Simulation summary

We ran transition-state theory on optB88-vdW//r2SCAN+rVV10 on the reaction Hf(NMe2)4 → C8H23HfN4* + H* (by C-H scission, on the surface's metal atoms; Hf(NMe2)4 = tetrakis(dimethylamido)hafnium) at a full inhibitor layer of butanethiol (bound by BuSH → C4H9S* + ½ H2; 5.6 per nm²), less one molecule per cell, on clean TiN (100) facet (1.78 nm² cell, gas at 10 Pa) (remark: not checked against measurements; from a constrained structure, not a true saddle; its electronic state is in doubt; the reference layer relaxed to a lower form; with estimated vibrations) and found that its log10 k_fwd (k_fwd in s⁻¹, adsorbed reactant) at 250 °C is -24.0.
When the reaction O-[C5H13O2Si]* + Ru(EtCp)(dmpd) → O-Ru(EtCp)* + [C5H13O2Si]dmpd (Ru(EtCp)(dmpd) = (2,4-dimethylpentadienyl)(ethylcyclopentadienyl)ruthenium) at a full inhibitor layer of trimethoxy(propyl)silane (bound by Si(nPr)(OMe)3 + H* → SiC5H13O2* + CH4O; 2.8 per nm²) on amorphous SiO₂ surface bearing 4.1 OH groups per nm² (1.45 nm² cell, gas at 10 Pa) is calculated with transition-state theory on rev-vdW-DF2//r2SCAN+rVV10 (remark: not checked against measurements; a structure isn't fully relaxed; from a constrained structure, not a true saddle; one patch of a glass that a learned potential made; the slab has a lower form; with estimated vibrations), the log10 k_fwd (k_fwd in s⁻¹, adsorbed reactant) at 250 °C is -40.2.
We ran transition-state theory on HSE06-D3(BJ)//r2SCAN+rVV10 on the reaction O-H* + AlMe2(OiPr) → O-AlMe2* + iPrOH (AlMe2(OiPr) = isopropoxodimethylaluminium) at a full inhibitor layer of acetylacetone (enol) (bound by Hacac + OH* → C5H7O2* + H2O; 3.6 per nm²) on amorphous Al₂O₃ surface bearing 7.2 OH groups per nm² (1.11 nm² cell, gas at 10 Pa) (remark: not checked against measurements; one patch of a glass that a learned potential made; the slab has a lower form; with estimated vibrations) and found that its log10 k_fwd (k_fwd in s⁻¹, adsorbed reactant) at 250 °C is -8.2.
When the reaction O-H* + HfCp2Me2 → O-Hf(C5H5)Me2* + CpH (HfCp2Me2 = bis(cyclopentadienyl)dimethylhafnium) at a full inhibitor layer of (dimethylamino)trimethylsilane (bound by SiMe3(NMe2) + H* → SiC3H9* + C2H7N; 2.5 per nm²), less one molecule per cell, on amorphous HfO₂ surface bearing 6.7 OH groups per nm² (1.19 nm² cell, gas at 10 Pa) is calculated with transition-state theory on HSE06-D3(BJ)//r2SCAN+rVV10 (remark: not checked against measurements; from a constrained structure, not a true saddle; one patch of a glass that a learned potential made; with estimated vibrations), the log10 k_fwd (k_fwd in s⁻¹, adsorbed reactant) at 250 °C is -13.1.